r²SCAN+SOC run on HfAgGa (Amm2) finished: atomic volume = 18 Å³ per atom
rVV10 run on Hf2SnS2Se4 (P3m1) finished: atomic volume = 25 Å³ per atom